Calculated properties

rev-vdW-DF2 predicts that CH3CC on the mixed nickel/silicon-terminated NiSi (111) surface has a minimum bond length from adsorbed-species carbon to surface silicon of 1.87 Å, a minimum bond length from adsorbed-species carbon to surface nickel of 2.08 Å, a longest intra-adsorbate C-C bond length of 1.50 Å and a r(C–H) within the adsorbate of 1.10 Å.